Formula, Case, Method, Remark, Initial-state In 1s core-level binding energy shift relative to the In average in the defect-free film [eV], Initial-state ΔBE(In 1s) vs. the same atom without the defect [eV]
amorphous InGaZnO4, "In atom (bonded to 5 O; 3.47 Å from the defect) at interstitial H (charge -1; as H on metal; nearest metals Zn at 1.6 Å, Zn at 1.7 Å, Zn at 3.0 Å, Ga at 3.1 Å and Zn at 3.2 Å)", r2SCAN, "not checked against measurements; a learned potential made the glass; usually not the lowest form at this charge; without the cell's charged background, about 0.2 eV higher per unit of positive charge; with the core hole its sign may differ", -0.29, -0.13